First-principles data

r2SCAN+U predicts that MnTiO₄ in I4₁md, no. 109 has a ΔH_f of -2.55 eV per atom.
r2SCAN+rVV10 gives La₂Y₂Te₇ in C2/m, no. 12 (non-spin-polarized) a ΔH_f of -1.61 eV per atom.
DFT (r2SCAN) predicts that SiB₂O₅ in Cmc2₁, no. 36 has a ΔH_f of -2.55 eV per atom.
DFT (r2SCAN) gives InMo₃N₅ in P4/mmm, no. 123 a ΔH_f of -0.14 eV per atom.
r2SCAN+U gives MnFeF6 in P-3 a ΔH_f of -2.69 eV per atom.
r2SCAN+rVV10 gives HgGaTeSeI in Cm, no. 8 a ΔH_f of -0.36 eV per atom.
r2SCAN+rVV10 predicts that Cu3SnO5 in P1 has a ΔH_f of -1.09 eV per atom.
r2SCAN+rVV10 gives YBiIrO₅ in P-1, no. 2 a ΔH_f of -1.94 eV per atom.
DFT (r2SCAN) gives NaLiInGe in P-3m1, no. 164 a ΔH_f of -0.28 eV per atom.
DFT (r2SCAN) gives CaZr5C3 in C2/m a ΔH_f of -0.66 eV per atom.
DFT (r2SCAN) predicts that Na₃Co₂NiGeAs₂ in Pmmn, no. 59 (non-spin-polarized) has a ΔH_f of -0.27 eV per atom.
DFT (r2SCAN) gives InRhTiO₅ in P2₁/c, no. 14 a ΔH_f of -2.09 eV per atom.
r2SCAN+rVV10 predicts that Mg3O2(TeO3) in P-1 has a ΔH_f of -2.29 eV per atom.
DFT (r2SCAN) predicts that AgZn₅C₃ in P-1, no. 2 has a ΔH_f of 0.01 eV per atom.
r2SCAN+rVV10 gives YCuAlP in Pmmn, no. 59 a ΔH_f of -1.01 eV per atom.
r2SCAN+rVV10 predicts that HfSnMoTe6 in P1 has a ΔH_f of -0.46 eV per atom.
r2SCAN+rVV10 predicts that LaLuTe₃ in Pnma, no. 62 has a ΔH_f of -1.71 eV per atom.
DFT (r2SCAN) predicts that Ag₄GaVO₆ in Pmn2₁, no. 31 has a ΔH_f of -1.18 eV per atom.
r2SCAN+rVV10 gives Cs₁₀CrAs₁₄O₄I₂ in P1, no. 1 (non-spin-polarized) a ΔH_f of -1.01 eV per atom.
DFT (r2SCAN) gives W₃N₅ in P4/nmm, no. 129 a ΔH_f of -0.29 eV per atom.
DFT (r2SCAN) predicts that Cu₄HfO₄ in I4₁/a, no. 88 has a ΔH_f of -1.43 eV per atom.
r2SCAN+U+rVV10 predicts that FePdSbO₅ in P2₁, no. 4 has a ΔH_f of -1.40 eV per atom.
r2SCAN+U predicts that Mg₅Mo₂O₈ in P-3, no. 147 has a ΔH_f of -2.66 eV per atom.
DFT (r2SCAN) predicts that zinc-blende CaO has a ΔH_f of -2.97 eV per atom. Experimentally, CaO (NaCl structure, Fm-3m) has a formation enthalpy of -152 kcal/mol.
r2SCAN+rVV10 gives Sc₂SbS₇ in C2, no. 5 a ΔH_f of -1.11 eV per atom.
DFT (r2SCAN) gives Co₅Pt in R32, no. 155 a ΔH_f of -0.03 eV per atom.
DFT (r2SCAN) predicts that CaAl₂TaS₆ in P6₃/mcm, no. 193 has a ΔH_f of -1.37 eV per atom.
r2SCAN+rVV10 predicts that GeMo₂O₇ in C2, no. 5 has a ΔH_f of -1.91 eV per atom.
r2SCAN+U predicts that CuMg4O5 in I4/m has a ΔH_f of -2.56 eV per atom.
r2SCAN+rVV10 gives Cu₂Hg₂SiSe₅ in C2, no. 5 a ΔH_f of -0.31 eV per atom.
DFT (r2SCAN) predicts that fluorite-type PbF₂ has a ΔH_f of -2.56 eV per atom. In experiments on it, the formation enthalpy is -676.13 kJ/mol, or -2.3359 eV/atom (beta).
r2SCAN+U gives Mg₈VO₉ in P-3m1, no. 164 a ΔH_f of -2.95 eV per atom.